Computed values

crystal; space group; case; method; remark; result
IrLa3Ge2(201) surface; Pnma, no. 62; -; DFT (PBEsol); -; E_vac − E_F 3.3 eV
zinc-blende cobalt mononitride(110) surface; -; spin-unpolarized; r2SCAN meta-GGA; -; surface energy γ 1.4 J/m2
Pt2TiMg; P4/mmm, no. 123; -; r2SCAN meta-GGA; the magnetic order is undecided; "largest atomic magnetic moment 0.57 Bohr magnetons; J_s 0.00 T; absolute spin polarisation at the Fermi level 0.00 %; E(lowest non-FM order) − E(FM) -4 meV per magnetic atom"
BaSi2O2N2; Pbcn, no. 60; -; r2SCAN meta-GGA; -; formation enthalpy -2.3 eV atom⁻¹
TaCu3Te2S2(110) surface; Cmm2, no. 35; -; r2SCAN+rVV10; -; "electron affinity at the semilocal level 3.15 eV; ionisation energy I at the semilocal level 4.46 eV"
B20 RuGe(201) surface; -; -; r2SCAN meta-GGA; -; surface energy γ 1.9 J/m2
La27MgIr17; P1; dilute Mg solute; r2SCAN meta-GGA; with the Mg on La; "dissolution energy of the dopant -0.57 eV; enthalpy of solution of the dopant at saturation -0.21 eV; solute misfit volume ΔV -5.7 Å³; dopant–vacancy binding energy -0.03 eV"
Rh4SrGe6(112) surface; I-42m, no. 121; -; r2SCAN meta-GGA; on the SrGe side of (112), O next to Sr, H to Rh and Sr; "H2O dissociation barrier relative to the adsorbed molecule at the r2SCAN level 0.56 eV; r²SCAN transition state energy for dissociative chemisorption of H2O -0.384 eV"
Ca2TaMoO6; P21/m; -; HSE06 hybrid DFT; -; magnetization M 0.0 μ_B/atom
WBi5Ag18Se18; P1, no. 1; -; r2SCAN+rVV10; -; "density ρ 7.73 g/cm³; energy of cohesion 3.16 eV atom⁻¹"
Pd3NiS4; P42/m, no. 84; -; RPBE; -; "O adsorption energy (RPBE) 1.45 eV; RPBE adsorption energy of OH 0.68 eV; energy of adsorption of O minus that of OH using the Hammer–Hansen–Nørskov revised PBE (RPBE) functional 0.77 eV"
BeCdSi2N4(102) surface; I-4, no. 82; -; r2SCAN meta-GGA; -; surface energy γ 1.9 J/m2
Sc3Sb2Se(010) surface; Immm, no. 71; -; r2SCAN meta-GGA; -; r²SCAN adsorption energy E_ads of molecularly adsorbed NH3 -1.08 eV
InNi6As; P4/mmm, no. 123; -; r2SCAN meta-GGA; -; "elongation of the equilibrium morphology 1; degree of flatness of the equilibrium particle shape 1.04; weighted surface energy of the Wulff shape 1.60 J/m2; E_f of a 5 nm nanoparticle 0.049 eV atom⁻¹; ECS sphericity 0.93; relative area of the {001} form in the equilibrium morphology 4.5 %"
V4Zn2O9; C2/c, no. 15; -; r2SCAN+U+rVV10; -; "density ρ 5.23 g/cm³; decomposition energy (negative if stable) 37 meV per atom"
Cd4Te2SeS; I-42m; -; r2SCAN+rVV10; -; "modulus of rigidity 14 GPa; modulus of elasticity 38 GPa"